[B3LYP-D4/C-PCM with no outer waters] aqueous [Cd(C2H8N2)(OH)(H2O)2]⁺, distorted trigonal bipyramidal, singlet, ligand bound by 2 amine N; ligand, in any protonation state: ethylenediamine: r_min(Cd–N_amine) = 2.308 Å, maximum Cd–N_amine distance = 2.360 Å, bond length R(Cd–OH) = 2.127 Å, shortest Cd–O(water) distance = 2.403 Å, length of the longest cadmium–water bond = 2.492 Å